1. Zr2CP (R-3m): r²SCAN ρλ product along the least favorable axis 26.8 ×10⁻¹⁶ Ω m²
2. CuRh2La2 (Immm): r²SCAN V_zz(La) 7.00 ×10²¹ V/m², η_Q(La) 0.41, magnitude of C_Q(La) 34.9 MHz, La NQR frequency ν_NQR (highest line) 7.34 MHz, V_zz(Rh) 15.4 ×10²¹ V/m², η_Q(Rh) 0.40
3. BiLuCa2O6 (P2_1/c): r²SCAN nearest-neighbour Bi–O distance 2.10 Å, nearest-neighbour Lu–O distance 2.18 Å, nearest-neighbour Ca–O distance 2.33 Å
4. Sc4CTe2S (P2/m): r²SCAN wavelength of the reflectance dip 660 nm, R at the reflectance dip 31 %
5. Pt2RhW (Pmmn): r²SCAN electronic density of states at the Fermi level N(E_F) 0.66 per eV per atom
6. Zr2Ni3CuIn2 (P3m1): r²SCAN average QTAIM charge of Zr 1.58 e, average QTAIM charge of Ni -0.86 e, average QTAIM charge of Cu -0.65 e, average QTAIM charge of In 0.03 e
7. Ir5Rh2Cr (I4/mmm): r²SCAN ρλ product along the least favorable axis 7.78 ×10⁻¹⁶ Ω m², current spin polarization 42 %
8. LaPt2Zn3 (P6/mmm): r²SCAN nearest-neighbour Pt–Zn distance 2.63 Å, nearest-neighbour La–Pt distance 3.15 Å
9. lithium superoxide (Pbca): r2SCAN shifted to the HSE06 gap real part of the refractive index for E ∥ a at 589 nm 3.52, refractive index along the b axis at 589 nm 1.62, c-axis refractive index at 589 nm 2.57
10. AlZn4Au3Y2 (P-4m2): r²SCAN free-carrier plasma energy without interband screening 5.79 eV, minimum unscreened plasma energy over polarizations 4.39 eV, lowest plasmon energy 12.91 eV, localised surface plasmon Q factor (−ε_1/ε_2) for 633 nm light 1.1, solar-weighted absorptance of an optically thick sample 30 %, luminous transmittance T_lum for a 10 nm thin film 43 %
11. Ti5CuS10 (P-1): r²SCAN ρλ product along the least favorable axis 68.6 ×10⁻¹⁶ Ω m²
12. AlFeCrW (F-43m): r²SCAN intensity reflection coefficient at 450 nm 57 %, intensity reflection coefficient at 550 nm 56 %, intensity reflection coefficient at 633 nm 56 %, intensity reflection coefficient at 650 nm 56 %
13. Rh2CuSn (P4/mmm), 119Sn Mössbauer spectrum: r²SCAN Sn isomer shift relative to CaSnO3 or SnO2 1.34 mm/s, Sn Mössbauer ΔE_Q -0.44 mm/s, V_zz(Sn) 5.34 ×10²¹ V/m², η_Q(Sn) 0.00
14. Ni2Mn (Cmcm): r²SCAN V_zz(Mn) 0.32 ×10²¹ V/m², η_Q(Mn) 0.00, magnitude of C_Q(Mn) 2.59 MHz, Mn NQR frequency ν_NQR (highest line) 0.777 MHz
15. CuMgP (Pnma): r²SCAN m_h* (∥ b) 0.14 m₀, hole effective mass along c 1.9 m₀, a-axis hole effective mass 3.0 m₀
16. Ba2CsI5 (Immm): HSE calculated electronic band gap 4.07 eV
17. C8H8Br2O6 (P2_1/c): r2SCAN+rVV10 V_zz(Br) 78.5 ×10²¹ V/m², η_Q(Br) 0.16, magnitude of C_Q(Br) 586 MHz, Br NQR frequency ν_NQR (highest line) 294 MHz
18. CsTl3Br6 (P21/c): r2SCAN+rVV10 calculated electronic band gap 1.73 eV
19. Cr3TeO8 (P63mc): r2SCAN+U shifted to the HSE06 gap calculated absorption onset energy minus bandgap 0.18 eV, photon energy at which the direct absorption coefficient reaches 10 μm⁻¹ 1.56 eV, direct optical absorption coefficient α at λ = 589 nm 22 per μm, ideal solar cell efficiency for a 0.5 μm thick absorber with direct absorption only 23.9 %
20. TiTa2Se4 (C2/m): r²SCAN net magnetization 0.19 μB per atom
21. Ir3Ce2Si5 (Ibam): r²SCAN nearest-neighbour Ir–Si distance 2.37 Å, nearest-neighbour Ce–Si distance 2.99 Å
22. Tl2AgUS4 (P2/m): r2SCAN+rVV10 average QTAIM charge of Tl 0.60 e, average QTAIM charge of Ag 0.50 e, average QTAIM charge of U 2.14 e, average QTAIM charge of S -0.96 e
23. Bi3Gd5 (Pnma): r2SCAN+rVV10 nearest-neighbour Gd–Bi distance 3.10 Å
24. Ru2ThB2 (Fddd): r²SCAN (remark: metallic, and in good metals electrons carry most of the heat) K/G 3.43, speed of longitudinal sound waves 5.26 km/s, shear wave velocity 2.41 km/s, average acoustic velocity 2.71 km/s, Debye temperature T_D 329 K, κ_ph,min 0.93 W/(m K)